Cu(111) (clean surface), reaction C2H3O2* + NH3 → AcOH + NH2* at a full inhibitor layer of acetic acid (bound by AcOH → C2H3O2* + ½ H2; 6.7 per nm²), 1.48 nm² cell, gas at 10 Pa by transition-state theory on rev-vdW-DF2//r²SCAN+rVV10 (remark: r2SCAN+rVV10 missed its lab check on layers' densities and losses; includes a rearrangement of the surface; other bonds change too) -> Arrhenius activation energy for reaction from the adsorbed state (250 °C) 0.59 eV, log10 of the rate constant from the adsorbed state in s⁻¹ at 250 °C 7.0
gas-phase silylation reaction MoO2Br2 + SiHCl3 → MoO2(SiCl3)Br + HBr by PBE0-D3(BJ)//ωB97X-D3(BJ) (remark: not checked against measurements; a species has a lower, rearranged form) -> ΔH_rxn at 298 K 114.8 kJ mol⁻¹
SiOCH model surface of methylated a-SiO2 (2.8 Si-CH3/nm², 1.4 OH/nm²), reaction O-H* + SiCl4 → O-SiCl3* + HCl, 1.45 nm² cell, gas at 10 Pa by transition-state theory on HSE06-D3(BJ)//r²SCAN+rVV10 (remark: r2SCAN+rVV10 missed its lab check on sticking probabilities; one patch of a glass that a learned potential made; the slab may have a lower form) -> log10(net TOF / s⁻¹) at 150 °C, without competing reactions -6.1, log10(net TOF / s⁻¹) at 250 °C, without competing reactions -5.0, log10(net TOF / s⁻¹) at 350 °C, without competing reactions -4.3, log10(net TOF / s⁻¹) at 450 °C, without competing reactions -3.7
one Ti atom on free-standing monolayer h-BN with a single B vacancy, where it lands by r²SCAN+rVV10 (remark: this method missed its lab check) -> perpendicular distance from the mid-plane of the sheet 1.17 Å
BBr3 + SiCl3 → BBr2 + SiBrCl3 (abstraction, gas phase) by ωB97X-D3(BJ) -> length of the new silicon–bromine bond in the second reaction product 2.18 Å, Mayer bond index for the Si-Br bond formed in the second product 1.25, Hirshfeld charge of the silicon atom in the second product 0.32 e
gaseous NbF3Cl2, name: dichlorotrifluoroniobium by binary-encounter-Bethe (BEB) theory on Hartree-Fock orbitals with an ωB97M-V threshold (remark: not checked against measurements; Hartree-Fock's electronic state may differ from DFT's) -> electron-impact TICS at 200 eV 9.84 Å², electron-impact TICS at 500 eV 6.18 Å², electron-impact TICS at 1000 eV 3.86 Å²
pair of neutral Ca and Hg atoms in vacuum, lowest electronic state found by scalar-relativistic r²SCAN -> HOMO level at 0.3 Å separation -5.03 eV, HOMO level at 0.35 Å separation -4.54 eV, HOMO level at 0.4 Å separation -4.48 eV, HOMO level at 0.45 Å separation -1.56 eV, HOMO level at 0.5 Å separation -3.02 eV, HOMO level at 0.6 Å separation -3.69 eV
a-InGaZnO (In:Ga:Zn = 3:1:2), Zn atom (bonded to 4 O at 1.92 to 2.29 Å), defect-free, quenched sample 4 by LAK on r²SCAN geometries (remark: such values missed their lab check; a learned potential made the glass) -> ⁶⁷Zn quadrupole coupling C_Q (eQV_zz/h) 35.2 MHz
wurtzite ZnO with Li on 8.33% of the cation sites and Al on 8.33% of the cation sites, stress-free, one quasi-random Zn40Li4Al4O48 cell by r²SCAN+rVV10 (remark: not checked against measurements) -> longitudinal wave velocity along the c axis at constant electric displacement 6.33 km/s
N-incorporated SiO2 on 4H-SiC(11-20), C dangling bond (backed by three Si) (charge 0; spin moment 1 μB; 0.8 Å into the 4H-SiC from the interface; nearest its centre are C at 0.0 Å, Si at 1.8 Å and Si at 1.9 Å) in a stack by PBEsol on HSE06 geometries (remark: atoms' shifts narrowly missed their lab check; one small model of the interface) -> defect-induced initial-state O 1s CLS of a single atom at 3.0 Å from the centre of the defect -0.02 eV, mean initial-state C 1s core-electron binding energy shift (ΔCEBE) induced by the defect on 2 atoms lying 3.1 Å from its centre 0.01 eV, defect-induced initial-state N 1s CLS of a single atom at 3.2 Å from the centre of the defect 0.00 eV, defect-induced initial-state Si 2p CLS of a single atom at 3.3 Å from the centre of the defect -0.01 eV, mean initial-state O 1s core-electron binding energy shift (ΔCEBE) induced by the defect on 2 atoms lying 3.3 Å from its centre -0.04 eV, defect-induced initial-state Si 2p CLS of a single atom at 3.4 Å from the centre of the defect 0.01 eV
Mo (Im-3m, #229), Re at a substitutional site by PBEsol + defect scattering theory (remark: spin-orbit coupling would change it) -> residual resistivity increase per at.% of defects, dilute limit 0.182 μΩ cm per at.%
amorphous Si3N4 with 4.3 NH2 and 4.3 NH per nm², bis(ethylcyclopentadienyl)ruthenium adsorbed on a full inhibitor layer of dichlorodimethylsilane (bound by SiMe2Cl2 + H* → SiC2H6Cl* + HCl; 2.6 per nm²), 1.16 nm² cell by transition-state theory on ωB97M-V//r²SCAN+rVV10 (remark: not checked against measurements; one patch of a glass that a learned potential made; the slab has a lower form; with estimated vibrations) -> activation energy for molecular desorption from the Arrhenius equation at 250 °C 0.84 eV, log10 of the rate coefficient for molecular desorption in s⁻¹ at 150 °C 8.2, log10 of the rate coefficient for molecular desorption in s⁻¹ at 250 °C 10.1, log10 of the rate coefficient for molecular desorption in s⁻¹ at 350 °C 11.4
hydroxylated (0001) surface of wurtzite ZnO with 5.6 bridging OH groups per nm², Al atom (in C2H6Al; bonded to 2 C, and to 2 O of the surface) of reacted AlMe2Cl (split into C2H6Al (on O) and Cl (on Zn)), coverage 0.92 per nm² by HSE06 ΔSCF on r²SCAN+rVV10 geometries (remark: its lab check passed, but had no case like this; the slab has an unscreened polarization field; the slab's own field lowers the top's lines by roughly 0.2 eV against the substrate's; its calibration, in a metal, may not carry over; other products may be lower) -> Al 2p3/2 core-electron binding energy (CEBE) from the adsorbate-free substrate's vacuum level on a scale anchored to one measured line 75.83 eV
the gas-phase reaction AlMe2Cl(CO) → AlMe2Cl + CO by CCSD(T)//PBE0-D3(BJ) -> ΔH_diss(298 K) of the bond 28.8 kJ mol⁻¹
a free-standing (001) film of 6 cation layers cut from polar orthorhombic (Pca21) HfO2, polar axis c, in-plane lattice relaxed, with areas as cut, with 1 × (OH⁻ added on the positive face and H⁺ added on the negative face) per 26 Å² cell by r²SCAN+rVV10 (remark: not checked against measurements) -> effective coordination number in cation layer 1, counted from the positively polarized surface 5.6, effective coordination number in cation layer 2, counted from the positively polarized surface 6.8, effective coordination number in cation layer 3, counted from the positively polarized surface 6.8, effective coordination number in cation layer 4, counted from the positively polarized surface 6.8, effective coordination number in cation layer 5, counted from the positively polarized surface 6.7, effective coordination number in cation layer 6, counted from the positively polarized surface 5.8
reaction of HF with Al(OH)2(H2O)–SbH2 (model compound for AlSb) that cleaves the Al–Sb linkage in aqueous solution, 3 further explicit waters, etchant at 1 mol/L, a path on which the metal first binds the new group by LC-ωPBE-D3(BJ)/SMD//B3LYP-D4 (remark: this method missed its lab check; the metal has fewer neighbors than in many solids, so may react far more easily than its film; the metal may hold too few waters; ωB97M-V's barriers on metals are below measured ones) -> ΔG‡ at 25 °C (maximum rise in G from the reactants or any prior minimum) 35.2 kJ mol⁻¹, log₁₀(k_TST/s⁻¹) per bond (25 °C, [etchant] = 1 M) 6.6
initially clean Si(100)-p(2×2) with buckled dimers after adsorption of 3.4 HBr molecules per nm², 1.18 nm² cell by r²SCAN+rVV10 (remark: from a provisional projection) -> initial-state average ICOHP of the back bonds to Si left unbroken, for surface Si that gains 1 added Br neighbors -5.75 eV, avg. ICOHP (Si–Si back bonds, intact), after modification, surface Si bound to 1 added Br -5.33 eV
CH3C(CH2)NCHC adsorption on Ni-terminated δ-Ni2Si(100), axes ordered b < a < c by rev-vdW-DF2 (remark: this method missed its lab check; the surface itself rearranges) -> reaction energy to form it from the gases CH4, NH3 and H2 5.54 eV
wurtzite AlN co-doped with Be (4.17% of cation sites) and Si (4.17% of cation sites), stress-free, one quasi-random Al44Be2Si2N48 cell by r²SCAN+rVV10 -> V per cation 20.42 Å³, axial ratio 1.603, mean wurtzite internal parameter u 0.3814
the Ru vacancy on hcp Ru(10-12), ideal cut, lowest-energy termination by r²SCAN (remark: not checked against measurements; uses lower magnetic states in which it wasn't relaxed) -> Vineyard prefactor for hopping along [010] 3.6 THz, size of the imaginary frequency along the reaction coordinate at the transition state, migration along [010] 2.5 THz
gas-phase dissociation SiF4(PMe3) → SiF3(PMe3) + F by ωB97M-V//ωB97X-D3(BJ) (remark: not checked against measurements) -> bond dissociation energy (BDE) at 0 K 6.60 eV
ZrO2 (Pca2₁) doped with Ce at 6.25% of the cation sublattice, (001) film at -1% biaxial strain, one quasi-random Zr30Ce2O64 cell, uniform polarization reversal with oxygen crossing the cation planes, through Pbcm by HSE06 on r²SCAN+rVV10 geometries (remark: not checked against measurements) -> polarization switching barrier 159.2 meV per formula unit
a free-standing (101) film of 5 cation layers cut from tetragonal (P42/nmc) Hf0.5Zr0.5O2, indexed on a 3.6 × 3.6 × 5.2 Å cell, Hf and Zr in alternate planes, with 1 HCl taken up on each face per 45 Å² cell by r²SCAN+rVV10 (remark: not checked against measurements) -> effective coordination number (ECoN) of cation layer 1, counted from the surface (average of the two surfaces) 5.9, effective coordination number (ECoN) of cation layer 2, counted from the surface (average of the two surfaces) 6.75, effective coordination number (ECoN) of cation layer 3, counted from the surface (average of the two surfaces) 6.8
wz-AlN with In on 25% of all cation sites, added plane by plane to adjacent (0001) layers, stress-free, Al36In12N48 cell, single domain by PBEsol (remark: not checked against measurements) -> elastic constant C11 310 GPa, elastic constant C12 118 GPa, elastic constant C13 102 GPa, elastic constant C33 347 GPa, elastic constant C44 77 GPa
amorphous Ga-Zn oxide (Ga:Zn = 1:2), Ga atom (bonded to 4 O; to 5 O without the defect; 3.77 Å from the defect) at interstitial H (charge -1; as H on metal; nearest metals Zn at 1.6 Å, Zn at 1.6 Å, Zn at 2.6 Å, Zn at 2.8 Å and Zn at 3.5 Å) by LAK on r²SCAN geometries (remark: such values missed their lab check; a learned potential made the glass; usually not the lowest form at this charge; includes a lasting rearrangement of the glass) -> ⁷¹Ga quadrupole coupling constant (C_Q) -15.3 MHz
VAl3 (I4/mmm, #139), aluminum–vanadium divacancy, D022 structure by r²SCAN (remark: not checked against measurements; uses lower magnetic states in which it wasn't relaxed) -> binding energy of the complex (energy released on pairing) for Al vacancy and V vacancy 0.30 eV
a-InGaZnO4 with a surface OH coverage of 6.9 per nm², reaction Ru(tmm)(CO)3 → Ru(tmm)(CO)2* + CO (Ru(tmm)(CO)3 = tricarbonyl(trimethylenemethane)ruthenium), 1.16 nm² cell by rev-vdW-DF2//r²SCAN+rVV10 (remark: not checked against measurements; one patch of a glass that a learned potential made; the slab has a lower form) -> energy of the adsorbed products relative to the separated reactants 0.54 eV, net reaction energy with reactants and products at infinite separation 0.63 eV, ΔE_des (gaseous product) 0.09 eV
a free-standing (100) film of 6 cation layers cut from polar orthorhombic (Pca21) ZrO2, polar axis c, 1×2 cell, bare, doped with 2 Gd for Zr and 1 O vacancy per 51 Å² cell, dopants in the outermost cation layer by r²SCAN on r²SCAN+rVV10 geometries (remark: not checked against measurements; the doped film is only metastable) -> dopant formation energy with bixbyite Gd2O3 as source and monoclinic ZrO2 as sink 0.208 eV per Gd, vacuum-level offset of the doped film minus that of the undoped film (dopant-side face relative to the opposite face) -0.78 eV
InP (F-43m, #216), in hydrostatic tension by r²SCAN -> lowest phonon frequency at 12% mean linear strain (small-supercell wavevectors, translational modes excluded, negative if imaginary) 1.76 THz
CHNCH adsorbed on Si-terminated CoSi2(111) by rev-vdW-DF2 -> q_ads (Bader) -1.29 e, adsorbate-induced work function change, one adsorbate per 1.12 nm² -0.07 eV, maximum harmonic vibrational wavenumber of the adsorbate 3033 cm-1
antiparallel bilayer of SnS2 on H-MoTe2 midway between AbA BaC and AbA CbA stacking, sites lettered from the bottom, anions in capitals, strained to a common lattice by HSE06-D3(BJ) on r²SCAN+rVV10 geometries (remark: not checked against measurements; sensitive to the layer spacing, which this method didn't relax) -> stacking energy relative to AbA BaC 38.68 meV per unit cell
pair of neutral Ga and Sn atoms in vacuum, lowest electronic state found, relative to the separate atoms by scalar-relativistic LDA (remark: not checked against measurements) -> V(r = 2.2 Å) -1.881 eV, V(r = 2.4 Å) -2.557 eV